VNb2Ta2N5 (P-6m2, No. 187) was studied in PET-OMAD-S (machine-learned potential), where its formation enthalpy equals -1.33 eV per atom. Within rSCAN, SbSeBr (antimony selenobromide) (P3m1, No. 156) (P3m1-type order, 12% pairs of dissimilar atoms) (remark: doubtful: it includes the strain energy of another functional's geometry) is found to have a formation enthalpy of -0.34 eV per atom. HfZr2Ag3 (I4/mmm) was studied in PET-OMAD-S (machine-learned potential), where its formation enthalpy equals -0.04 eV per atom. Within PET-OMAD-S (machine-learned potential), GeSc2Te4 (I-4m2, No. 119) is found to have a formation enthalpy of -0.82 eV per atom. ZnHgSTe (R3m, No. 160) was studied in DFT-r2SCAN, where its formation enthalpy equals -0.43 eV per atom. CoTeBr (P3m1, No. 156) was studied in DFT-HSE06 (remark: doubtful: it includes the strain energy of another functional's geometry), where its formation enthalpy equals -0.40 eV per atom. Within DFT-HSE06, Al2InB2As5 (P1, No. 1) (P1-type order, 50% pairs of dissimilar atoms) is found to have a formation enthalpy of -0.17 eV per atom. Within SevenNet-0 (machine-learned potential), AuTaH6 (R-3m) (remark: doubtful: it relaxed to a cell whose proportions differ from the given one's by over 8%) is found to have a formation enthalpy of 0.30 eV per atom. In3Pd4La2Si (P-4m2, No. 115) was studied in DFT-PBEsol, where its formation enthalpy equals -0.67 eV per atom. Within MS-PBEl, V2RbCsN4 (F-43m, No. 216) is found to have a formation enthalpy of -0.67 eV per atom. AlTa4 (Fmmm, No. 69) was studied in DFT-r2SCAN, where its formation enthalpy equals -0.08 eV per atom. Experimentally, AlTa4 (phase not stated) has a formation enthalpy of -43.5 kJ/mol (298 K, Knudsen effusion mass spectrometry). Pb2NiPdLa2 (P-6m2, No. 187) was studied in DFT-HSE06, where its formation enthalpy equals -0.67 eV per atom.